Calculated properties

r²SCAN+rVV10 gives Pd_2 on the (101) surface of α-cristobalite SiO$_{2}$ bearing 4.9 F atoms per nm² (energetically best arrangement flat on the substrate) a shortest Pd-Pd distance within the cluster of 2.75 Å, a shortest distance to a surface O atom of 2.25 Å, a net Bader charge on the cluster of 0.12 e, a net Hirshfeld spin moment on the cluster of 0.0 μB and an adhesion energy against the free cluster frozen in this shape (positive if bound) of 1.33 eV.
HSE predicts that a near-interface Si-O bond in HfO$_{2}$/SiO$_{2}$ on Si(110) (1.0 Å into the amorphous SiO2 from interface 1, the upper (110) face of Si against SiO2, total charge 0, reaction: among the atoms of Si-O + H2O, a step that breaks O-H and forms O-H, O-Hf and Si-O) (remark: one path at one site in one model; an end point may not be fully relaxed; may include a change elsewhere in the stack; not checked against measurements) has an energy of the initial state relative to the neutral site alone and H2O in the gas of 0.40 eV and an energy of the final state relative to the neutral site alone and H2O in the gas of 0.72 eV.
transition-state theory on RPBE with r²SCAN+rVV10's prefactor gives an adsorbed W monomer at a type-B step (triangular microfacet) on Mg(0001) (remark: the same calculation in r2SCAN+rVV10 missed its lab check on barriers; the adatom is metastable, as it's lower once it enters or rearranges the surface; functionals disagree on its spin; the prefactor is assumed, and may be tenfold off; only a scale, as the barrier is under 3 kT) a rate per path of descending the step by exchange (25 °C) of 5.6e+11 s⁻¹, a rate per path of descending the step by exchange (100 °C) of 6.5e+11 s⁻¹, a rate per path of descending the step by exchange (250 °C) of 7.7e+11 s⁻¹ and a rate per path of descending the step by exchange (400 °C) of 8.4e+11 s⁻¹.
RPBE//rev-vdW-DF2 predicts that the reaction Co(Me-amd)2* → Co(CH3NC(CH2)NCH3)(Me-amd)* + H* on Si-terminated CoSi2(111) precovered with 5.4 CH3 per nm² (1.49 nm² cell, Me-amd: N,N'-dimethylacetamidinate) (remark: the surface itself rearranges; an adsorbed state may be short-lived; the reactant is unbound in this method, so this means little) has an activation barrier from the adsorbed reactant of 1.59 eV.
RPBE on rescaled r²SCAN geometries gives a free-standing 1.13 nm thick (100) film of HfN (space group Fm-3m) (5 atomic layers) (remark: not checked against measurements) an excess energy over the bulk crystal (0 K) of 0.164 eV/atom and an excess energy per nominal surface area (0 K) of 1.27 J/m².
optB88-vdW//rev-vdW-DF2 predicts that adsorbed H$_{2}$O on Ir(111) bearing 1.9 preadsorbed 1,1,1,5,5,5-hexafluoroacetylacetonate (hfac) groups per nm² (1.61 nm² cell, hfac: hexafluoroacetylacetonate) (remark: the same calculation in rev-vdW-DF2 missed its lab check on clean surfaces; the layer rearranges into a higher form than its reference, and a lower one may exist) has an adsorption energy (negative if bound) of -0.86 eV.
r²SCAN+rVV10 predicts that PH$_{3}$ on an amorphous Ta$_{2}$O$_{5}$ film surface with [OH] = 4.7 nm⁻² (0.79 intact molecules per nm²) (remark: one small patch, and a learned potential made the glass; the surface is metastable, as it has a lower form) has a deformation energy of the surface of 0.20 eV, a deformation energy of the adsorbate of 0.05 eV, an interaction energy of the deformed adsorbate and surface of -0.82 eV, a nonlocal dispersion term of the adsorption energy of -0.20 eV, a zero-point energy change on adsorption of 0.07 eV and a highest harmonic wavenumber of the adsorbate of 2453 cm-1.
HSE predicts that a bismuth atom occupying a boron lattice site (Bi$_{B}$) in cubic boron arsenide (space group F$\bar{4}$3m, #216) (ground-state configuration in each charge state) (remark: not checked against measurements) has a transition level above valence band (+2/+1) of 0.60 eV, a pressure coefficient of the transition level's height above the valence band (+2/+1) of 1 meV/GPa and a pressure coefficient of the transition level's depth below the conduction band (+2/+1) of -7 meV/GPa.
optB86b-vdW gives the HfSSe/HfSe$_{2}$ heterobilayer (HfSSe on top, ordered Se-Hf-S from the bottom) at the midpoint between the AbC AbC and AbC BcA stackings (stacking listed bottom to top, anions in uppercase, layers strained to a common in-plane lattice constant) (remark: not checked against measurements) an electrostatic potential step (vacuum above minus below) of 31.6 mV.
r²SCAN + Kubo-Greenwood on PBEsol geometries predicts that randomly placed Pd atoms on Al sites in Al3Sc (space group Pm-3m) (2.9 per 100 lattice sites, or 4% of the Al sites, atoms at rest, averaged over directions) has a residual resistivity of 30.5 μΩ cm and a residual resistivity per defect concentration of 11 μΩ cm per % of sites.
r²SCAN+rVV10 predicts that SiH$_{2}$Cl$_{2}$ on the bare IrO$_{2}$(110) surface (coverage 0.83 per nm², reacted: split into SiHCl (on Ir and O), H (on O) and Cl (on Ir), 1 Si-H and 1 Si-Cl bonds opened) (remark: this method missed its lab check; the thin slab distorts; other products may be lower) has a reactive adsorption energy from the gas (negative if exothermic) of -4.97 eV.
HSE06 on r²SCAN geometries gives a Zn atom (bonded to 4 O; 3.96 Å from the defect) at interstitial H (charge +1; as a hydroxyl; nearest metals Zn at 2.3 Å, Zn at 2.4 Å, Zn at 2.5 Å, Zn at 2.5 Å and Zn at 2.8 Å) in amorphous indium-zinc oxide (1:5 In:Zn) (remark: such values missed their lab check; a learned potential made the glass) a quadrupole coupling C_Q of ⁶⁷Zn of 23.4 MHz.
r²SCAN+rVV10 gives sphalerite-type AlN with In and La occupying 16.7% and 16.7% of the cation sublattice, respectively (fully relaxed Al$_{32}$In$_{8}$La$_{8}$N$_{48}$ supercell, one special quasi-random structure) an effective coordination number of Al of 3.9, a mean bond length of Al of 1.917 Å, an effective coordination number of La of 4.0, a mean bond length of La of 2.351 Å, an effective coordination number of In of 4.0 and a mean bond length of In of 2.153 Å.
rev-vdW-DF2 gives an ordered monolayer of the phosphonic acid C4H11O3P (R-PO(OH)2 → RPO3H* + ½ H2, R = butyl) on adsorbate-free Ti(0001) surface (Γ = 3.85 molecules nm⁻², 2/cell) (remark: not checked against measurements; r2SCAN+rVV10's magnetism here may be an artefact) a work function of the uncoated surface of 4.58 eV.
LAK ΔSCF on r²SCAN geometries predicts that the nearest metal to an H on metal at interstitial H (charge -1) in a-In–Ga–Zn–O with cation ratio In:Ga:Zn = 3:1:1 (remark: not checked against measurements; a learned potential made the glass; some sites aren't minima in HSE06; some sites include a lasting rearrangement of the glass; most sites probably have a lower form) has a scatter (1σ) of the core-level In 3d binding-energy shift (over 18 sites where that is In) of 0.19 eV.
a mean-field microkinetic model on r²SCAN+rVV10//rev-vdW-DF2 (worse than guessing on published processes) predicts that the CpNi(allyl)/NH$_{3}$ thermal ALD process for Ni on a Ni(111) surface (doses: 10 Pa for 2 s then 100 Pa for 10 s, with 5 s purges) (remark: this model missed its lab check; the model has no sink for the precursor's carbon, so any that stays limits growth; saturation is unsure, as dense layers rebuild the surface; near this end, the cycles swing, perhaps falsely, and their mean is taken) has a lowest temperature of the ALD window (scanned from 50 to 400 °C) of 400 °C.
r²SCAN predicts that the indium–indium complex (In$_{Ge}$–In$_{Ge}$) in Ge (germanium) (experimental lattice constants, q = 0) has a Bader charge of Ge (mean over 6 atoms 3.2 Å from the defect's centre) of -0.13 e, a Bader charge of Ge (mean over 2 atoms 4.3 Å from the defect's centre) of 0.01 e, a Bader charge of Ge (mean over 4 atoms 5.0 Å from the defect's centre) of 0.00 e and a Bader charge of Ge (mean over 2 atoms 5.1 Å from the defect's centre) of 0.01 e.
r²SCAN ΔSCF gives the calcium–hydrogen complex (Ca$_{Ga}$–H$_{i}$) in β-gallium(III) oxide (charge 0, on the Ga site with 6 O at 1.94 to 2.07 Å, atom: Ca with 6 O at 2.15 to 2.32 Å, part of the defect) (remark: such values missed their lab check, which had only other elements) a core-level Ca 2p binding-energy shift (relative to Ca on Ga's site at charge -1) of 0.79 eV, an initial-state part of the Ca 2p shift (relative to Ca on Ga's site at charge -1) of 0.77 eV and a final-state (screening) part of the Ca 2p shift (relative to Ca on Ga's site at charge -1) of 0.02 eV.
r²SCAN ΔSCF on r²SCAN+rVV10 geometries gives a C atom (bonded to 2 H and 2 C; one of 2 alike) of intact adsorbed BuSH on bare Ru(0001) (coverage 0.99 per nm²) (remark: not checked against measurements; at best metastable, as a reacted form is lower; the hole is probably overscreened in this small cell) a core-level C 1s binding-energy shift (relative to C bonded to 2 H and 2 C in gaseous BuSH, the lower in binding energy of 2 such, after adding the adsorbate-free surface's work function) of -0.69 eV, an initial-state part of the C 1s shift (relative to C bonded to 2 H and 2 C in gaseous BuSH, the lower in binding energy of 2 such, after adding the adsorbate-free surface's work function) of 0.96 eV and a final-state (screening) part of the C 1s shift (relative to C bonded to 2 H and 2 C in gaseous BuSH, the lower in binding energy of 2 such, after adding the adsorbate-free surface's work function) of -1.65 eV.
TASK gives an O vacancy near the interface of an amorphous Al$_{2}$O$_{3}$ layer on a MoS$_{2}$ monolayer (a-Al$_{2}$O$_{3}$ side, 4.4 Å from interface 1, site with 3 Al nearest neighbors) (remark: one site in one model; shallow levels aren't counted; includes a wider rearrangement of the stack; a lower structure may be missing) a stable charge across the gap of monolayer MoS2 of 2 e.
r²SCAN-D4/SMD//B3LYP-D4 predicts that aqueous-phase Si–O bond scission in the SiO$_{2}$ cluster model Si(OSiH$_{3}$)$_{2}$F-OSiH$_{3}$ by CH3COOH (3 additional explicit water molecules, 1 M etchant, associative mechanism) (remark: this method missed its lab check; the change with temperature is unreliable) has a log10 of the Eyring rate per bond in s⁻¹ (80 °C, 1 mol/L of etchant) of -0.4.
RPBE predicts that an ordered alloy with lanthanum at a site fraction x = 1/16 on the tungsten sublattice of W (tungsten) (space group Im$\bar{3}$m, #229) (W$_{15}$La (Pm-3m), neutral cell, [100] uniaxial tension with lateral and shear stresses relaxed) has a true tensile stress (at 11.1% tensile strain) of 21.4 GPa, a true tensile stress (at 12.5% tensile strain) of 21.1 GPa and a true tensile stress (at 15% tensile strain) of 20.4 GPa.
r²SCAN ΔSCF predicts that a hydroxyl's O at interstitial H (charge +1) in amorphous In-Ga-Zn oxide (In:Ga:Zn = 1:3:6) (remark: a learned potential made the glass; without the cell's charged background, about 0.2 eV higher per unit of positive charge; some sites aren't minima in HSE06; some sites include a lasting rearrangement of the glass) has a core-level O 1s binding-energy shift (relative to its element's mean in the defect-free film, mean over the 6 sites where it's bonded to 1 In and 2 Zn) of 1.17 eV and a core-level O 1s binding-energy shift (relative to its element's mean in the defect-free film, mean over the 8 sites where it's bonded to 3 Zn) of 1.57 eV.
PBEsol on rescaled r²SCAN geometries predicts that the V_Si–B complex in TaSi$_{2}$ (tantalum disilicide) (space group P6$_{2}$22, #180) (B coordinated by 7 Si and 5 Ta, vacancy formation energy included, B referenced to α-rhombohedral boron and removed Si to elemental Si) (remark: not checked against measurements) has a solution energy (without zero-point energy) of 1.55 eV.